[r2SCAN+rVV10] aminated monoclinic HfO2(001), with 3.8 bridging NH2 and 3.8 bridging OH per nm², etch step *Hf + *OH + HF(g) + H2O(g) → *Hf-F + H2O(g) + H2O(g) (HF turning OH into H2O, with H2O as the proton's relay), 1.06 nm² cell (remark: the surface is metastable, as it has a lower form): r‡(O-Hf), longer of two cleaved bonds = 2.27 Å, lower bound on the magnitude of the transition-state imaginary frequency = 598 cm^-1